Computed values

| formula | space group | functional | energy of mixing from CdS and CdTe in the P63mc structure [meV/atom] |
|---|---|---|---|
| Cd2TeS | Cm, no. 8 | Stillinger-Weber (force field) | 23.83 |